Task: estimate the rev-vdW-DF2 result for monoclinic LaTaO4.
Answer: calculated band gap 3.53 eV

Q: What does rigid-ion Morse (force field) give for monoclinic GeSi2O6 [#5] (+0.75% (001) biaxial strain)?
A: The volume is 13.9 Å^3/atom.